Crystal; Space group; Functional; Result
strontium barium sulfide Sr₄BaS₅; I4/m; PET-MAD-S 1.6 (machine-learned potential); lowest optical phonon frequency at Γ (imaginary shown as negative) 87.02 cm⁻¹
IrAsS; Pmn2₁; DFT-PBEsol; "lowest optical phonon frequency at Γ (imaginary shown as negative) 114.8 cm⁻¹; strong-absorption onset (α = 10 μm⁻¹) 1.942 eV; R at 589 nm 45.43 %; n at 589 nm 5.018; absorption index k at 589 nm 0.750; n at 193 nm 1.763"